Q: What does HSE give for a neutral O interstitial defect in intermetallic TaRh (P4/nmm) (32-atom cell, Rh-rich) (remark: doubtful: it includes the strain energy of another functional's geometry)?
A: The E_form is -2.3 eV.

Q: What does PET-MAD-S 1.6 (machine-learned potential) give for a neutral Cu monovacancy in intermetallic Pd₄CuIn (C2/m) (36-atom cell, from the pure elements)?
A: The E_form is 1.2 eV.

Task: estimate the HSE result for a neutral Hf monovacancy in hafnium zirconium molybdenum carbide (HfZr₂MoC₄) (R3m) (32-atom cell, from the pure elements) (remark: doubtful: it includes the strain energy of another functional's geometry).
Answer: E_form 8.8 eV

Task: estimate the vdW-DF-C09 result for a neutral H interstitial in La2NiZnO6 (C2/m) (40-atom cell, from the pure elements) (remark: doubtful: it includes the strain energy of another functional's geometry).
Answer: E_form 0.3 eV

Q: What does SevenNet-0 (machine-learned potential) give for a neutral Se monovacancy (site 1 of 7) in ordered CdS₀.₁₂₅Se₀.₈₇₅ (P3m1) (48-atom cell, from the pure elements)?
A: The E_form is 2.7 eV.

Task: estimate the TPSS result for a neutral Al-on-Ti antisite in intermetallic Ti₂Al₅ (I4/mmm) (35-atom cell, Ti-rich) (remark: doubtful: it includes the strain energy of another functional's geometry).
Answer: E_form -0.3 eV

Task: estimate the r2SCAN+D3(BJ) result for a neutral Al-on-Zn antisite in Ca5Zn2Al (Fmmm) (32-atom cell, from the pure elements).
Answer: E_form 0.1 eV

Q: What does r²SCAN give for a neutral Se monovacancy (next to 2 Mo and 1 Sn) in tin molybdenum selenide (SnMoSe₄) (Cm) (36-atom cell, from the pure elements) (remark: doubtful: it includes the strain energy of another functional's geometry)?
A: The E_form is 1.3 eV.

Task: estimate the GGA-PBEsol result for a neutral Al-on-B antisite in Ga₄AlBP₆ (P3m1) (48-atom cell, from the pure elements).
Answer: E_form -2.0 eV

Task: estimate the r2SCAN+SOC result for a neutral Se monovacancy (next to 2 Mg and 4 Pb) in magnesium lead selenide (MgPbSe₂) (P-1) (32-atom cell, from the pure elements) (remark: doubtful: it includes the strain energy of another functional's geometry).
Answer: E_form 2.5 eV

Q: What does HSE give for a neutral Ba vacancy in BaInO3 (Pm-3m) (35-atom cell, from the pure elements) (remark: doubtful: it includes the strain energy of another functional's geometry)?
A: The E_form is 11.3 eV.

Q: What does PET-OMat-S (machine-learned potential) give for a neutral H interstitial in Fe2Pd6Au (Fmmm) (27-atom cell, from the pure elements)?
A: The E_form is 0.1 eV.

Task: estimate the SOGGA result for a neutral Sn monovacancy (6-fold site) in intermetallic CsRbHgSn (Amm2) (32-atom cell, from the pure elements) (remark: doubtful: it includes the strain energy of another functional's geometry).
Answer: E_form 1.4 eV

Task: estimate the GGA-PBEsol result for a neutral Ag-on-Rh antisite in intermetallic YRhAuAg (Pmmm) (32-atom cell, from the pure elements).
Answer: E_form 1.6 eV

Q: What does r²SCAN give for a neutral Ge-on-Si antisite in ordered Ge₀.₈Si₀.₂ (I4₁/amd) (50-atom cell, Si-rich)?
A: The E_form is 0.0 eV.

Q: What does HSE give for a neutral B interstitial in Nb5Si4 (P63/mcm) (36-atom cell, Nb-rich) (remark: doubtful: it includes the strain energy of another functional's geometry)?
A: The E_form is 2.1 eV.